DFT results

InRhIrO6 (P-31c) was studied in r2SCAN, where its Vzz(O) equals -8.03 ×10²¹ V/m², its ηQ(O) equals 0.15, its O NQCC (absolute value) equals 4.97 MHz and its highest ν_NQR(O) equals 1.48 MHz.
β-BiFeO3 (Pnma) was studied in r2SCAN+U, where its Vzz(Bi) equals -14.1 ×10²¹ V/m², its ηQ(Bi) equals 0.10, its Bi NQCC (absolute value) equals 144 MHz, its highest ν_NQR(Bi) equals 24.0 MHz, its Vzz(Fe) equals 0.50 ×10²¹ V/m² and its ηQ(Fe) equals 0.49.